First-principles data

Sr2LaO3 [I4/mmm]
functional: r²SCAN
V/N: 17.1 Å^3/atom

cadmium bromide (Cd17Br32) [R-3, rhombohedral]
functional: r²SCAN+rVV10
V/N: 27.2 Å^3/atom

CaSn(CO3)2 [Pbca, orthorhombic]
functional: r²SCAN
V/N: 12.8 Å^3/atom

NiSiO4 [P-1, triclinic]
functional: r²SCAN+U
V/N: 11.5 Å^3/atom

Sc2IrO5 [C2/c]
functional: HSE06
V/N: 11.7 Å^3/atom

intermetallic V3W5Cu2 [P-3, trigonal]
functional: r²SCAN
V/N: 14.3 Å^3/atom

aluminum tin antimonide (AlSn3Sb3) [R3m, rhombohedral]
functional: r²SCAN+rVV10
V/N: 31.3 Å^3/atom

beta-V2N [P-31m]
functional: r²SCAN
V/N: 10.3 Å^3/atom